First-principles data

* WReTe<sub>4</sub>, isolated sheet: PBEsol mean NN distance 2.686 Å, separation of the outermost nuclei along the surface normal 4.047 Å, lattice parameter a 3.358 Å, unit cell dimension b 6.200 Å, average of the 6 shortest interatomic distances from the Re site 2.702 Å